DFT results

formula & system & functional & remark & Zn 1s BE shift (initial state only) vs. mean Zn BE of the defect-free film [eV] & initial-state ΔBE(Zn 1s) vs. the same atom without the defect [eV] \\
\hline
InGaZnO₄ in a low-density amorphous state at 5.24 g/cm³ & Zn atom (neighbours O at 1.94 and 1.96 Å; H at 1.75 Å; nearest metal Ga at 2.56 Å; 1.34 Å from the defect) at an O vacancy holding one H (charge -1; as H on metal; the missing O was bonded to 1 Ga and 2 Zn; nearest metals Zn at 1.3 Å, Zn at 1.6 Å, Ga at 1.7 Å, In at 3.1 Å and Zn at 3.5 Å) & r2SCAN meta-GGA & not checked against measurements; a learned potential made the glass; metals trap two of the electrons, and in HSE06 such forms are almost never as stable as charge +1; without the cell's charged background, about 0.2 eV higher per unit of positive charge; with the core hole its sign may differ & 0.84 & 0.92 \\